Calculated properties

Task: estimate the r2SCAN with HSE06 band edges result for ZnS(001) with a Tb overlayer (remark: this method failed a lab check: a barrier's change between two contacts on one III–V crystal; this method failed a lab check: a barrier's change between two nitrides or other such compounds on Si or Ge; 4f levels left out).
Answer: electron barrier height 1.40 eV and hole barrier height 1.96 eV

Q: What does r2SCAN with HSE06 band edges give for GaSb(100) with a Ti2AlC overlayer (remark: this method failed a lab check: a barrier's change between two contacts on one III–V crystal; this method failed a lab check: a barrier's change between two nitrides or other such compounds on Si or Ge)?
A: The electron barrier height is 0.442 eV and the hole barrier height is 0.0954 eV.

Task: estimate the r2SCAN+rVV10 with HSE06 band edges result for a MnSb(10-10) [P6_3/mmc] contact to Ga2AsP(112) [P-4m2] [zincblende (110)] (remark: this method failed a lab check: a barrier's change between two metals on one substrate).
Answer: electron barrier height 1.11 eV and hole barrier height 0.646 eV

Task: estimate the r2SCAN+rVV10 with HSE06 band edges result for a Sr(0001) [P6_3/mmc] contact to Zn2SiO4(12-3-1) [R-3], coincidence cell 2 (remark: this method failed a lab check: a barrier's change between two metals on one substrate).
Answer: electron barrier height 0.464 eV and hole barrier height 4.39 eV

Q: What does r2SCAN with hybrid band edges give for the interface between amorphous Tm0.7Ta0.3O1.8 and GaN (remark: a learned potential made the glass; this method failed a lab check: barrier for electrons; 4f levels left out)?
A: The conduction band lineup (insulator measured from the semiconductor) is 1.75 eV.

Task: estimate the r2SCAN+rVV10 with HSE06 band edges result for the Pt(001)/Hf-terminated orthorhombic perovskite-type SrHfO3(010) interface.
Answer: electron barrier height 3.24 eV

Task: estimate the r2SCAN+rVV10 with HSE06 band edges result for a CuTe(001) [Pmmn] contact to CaGeN2(100) [I-42d], coincidence cell 2 (remark: this method failed a lab check: a barrier's change between two metals on one substrate).
Answer: electron barrier height 2.12 eV and hole barrier height 1.89 eV

Q: What does r2SCAN+rVV10 with HSE06 band edges give for a MoO2(101) [P4_2/mnm] contact to TeO2(100) [P4_12_12] (remark: this method failed a lab check: a barrier's change between two metals on one substrate)?
A: The electron barrier height is 1.42 eV and the hole barrier height is 2.70 eV.

Q: What does r2SCAN+rVV10 with HSE06 band edges give for an Al(110) [Fm-3m] contact to BaZnO2(01-12) [P3_121] (remark: this method failed a lab check: a barrier's change between two metals on one substrate)?
A: The electron barrier height is 1.71 eV and the hole barrier height is 2.27 eV.

Q: What does r2SCAN+rVV10 with HSE06 band edges give for the Co(0001)/ML MoTe2 junction (remark: this method failed a lab check: a barrier's change between two contacts, against spectra)?
A: The electron barrier height is 0.625 eV and the hole barrier height is 0.751 eV.

Q: What does r2SCAN+rVV10 with HSE06 band edges give for the Au(111)/rock salt-type NaCl(001) interface?
A: The electron barrier height is 3.73 eV.

Task: estimate the r2SCAN+rVV10 with HSE06 band edges result for a TaB2(0001) [P6/mmm] contact to WS2(0001) [P6_3/mmc] (remark: this method failed a lab check: a barrier's change between two metals on one substrate).
Answer: electron barrier height 0.780 eV and hole barrier height 0.724 eV

Task: estimate the r2SCAN with HSE06 band edges result for Ga on InAs(110) (remark: this method failed a lab check: a barrier's change between two contacts on one III–V crystal; this method failed a lab check: a barrier's change between two nitrides or other such compounds on Si or Ge).
Answer: electron barrier height -0.280 eV and hole barrier height 0.529 eV

Q: What does r2SCAN+rVV10 with HSE06 band edges give for a TiN(100) [Fm-3m] contact to Cu3TaTe4(100) [P-43m] (remark: this method failed a lab check: a barrier's change between two metals on one substrate)?
A: The electron barrier height is 0.251 eV and the hole barrier height is 1.38 eV.

Q: What does r2SCAN+rVV10 with HSE06 band edges give for a PtCoO2(0001) [R-3m] contact to NaInS2(10-14) [R-3m] (remark: this method failed a lab check: a barrier's change between two metals on one substrate)?
A: The electron barrier height is 0.112 eV and the hole barrier height is 2.69 eV.

Task: estimate the r2SCAN+rVV10 with HSE06 band edges result for a C(0001) [P6_3/mmc] contact to Ba2PbO4(001) [I4/mmm] (remark: this method failed a lab check: a barrier's change between two metals on one substrate).
Answer: electron barrier height 1.48 eV and hole barrier height 0.925 eV

Q: What does r2SCAN+rVV10 with HSE06 band edges give for Fm-3m Cu(100) on I4mm BaSrTi2O6(110) [perovskite (100)], fit 2 (remark: this method failed a lab check: a barrier's change between two metals on one substrate)?
A: The electron barrier height is 0.169 eV and the hole barrier height is 3.14 eV.

Q: What does r2SCAN+rVV10 with HSE06 band edges give for an Ag3Sn(001) [Pmmn] contact to ZnSb2O6(100) [P4_2/mnm] (remark: this method failed a lab check: a barrier's change between two metals on one substrate)?
A: The electron barrier height is -0.268 eV and the hole barrier height is 3.08 eV.

Task: estimate the r2SCAN with HSE06 band edges result for ZnSe(110) with a ZrSi overlayer (remark: this method failed a lab check: a barrier's change between two contacts on one III–V crystal; this method failed a lab check: a barrier's change between two nitrides or other such compounds on Si or Ge).
Answer: electron barrier height 0.541 eV and hole barrier height 1.75 eV

Task: estimate the r2SCAN with HSE06 band edges result for ZnSe(001) with an Os overlayer (remark: this method failed a lab check: a barrier's change between two contacts on one III–V crystal; this method failed a lab check: a barrier's change between two nitrides or other such compounds on Si or Ge).
Answer: electron barrier height 1.64 eV and hole barrier height 0.646 eV

Task: estimate the r2SCAN+rVV10 with HSE06 band edges result for the Nb2CS2/ML SnO junction (remark: this method failed a lab check: a barrier's change between two contacts, against spectra).
Answer: electron barrier height 3.05 eV and hole barrier height 0.937 eV

Task: estimate the r2SCAN+rVV10 with HSE06 band edges result for an IrO2(110) [P4_2/mnm] contact to PbTiO3(100) [P4mm] (remark: this method failed a lab check: a barrier's change between two metals on one substrate).
Answer: electron barrier height 1.57 eV and hole barrier height 1.28 eV

Q: What does r2SCAN+rVV10 with HSE06 band edges give for a LaRh(001) [Cmcm] contact to LaBO3(011) [Pnma] (remark: this method failed a lab check: a barrier's change between two metals on one substrate)?
A: The electron barrier height is 2.11 eV and the hole barrier height is 4.62 eV.

Q: What does r2SCAN+rVV10 with HSE06 band edges give for a BaAg2(011) [Imma] contact to Cu2ZnGeTe4(100) [I-4] (remark: this method failed a lab check: a barrier's change between two metals on one substrate)?
A: The electron barrier height is 0.249 eV and the hole barrier height is 0.140 eV.